Computed values

At the HSE06 hybrid DFT level, cubic SrTiPb₂O₆ in F4̄3m, No. 216 shows an enthalpy of formation of -2.02 eV per atom. At the rev-vdW-DF2 level, monoclinic TaNbWS₆ in Cm, No. 8 shows a theoretical bandgap of 0.00 eV. According to r2SCAN meta-GGA, PbZn4S5 in I4/mmm has a crystallographic density D_x of 5.611 g cm⁻³, a mean nearest-neighbour (NN) spacing of 2.459 Å, a lattice parameter a of 3.811 Å, a length of lattice vector c of 25.64 Å and an average S-site bond length (6 nearest neighbors) of 2.651 Å. According to AM05, tetragonal BaMg₂LaCu in P4/mmm, No. 123 has a N(E) within ~0.2 eV of E_F of 0.995 states/eV per atom.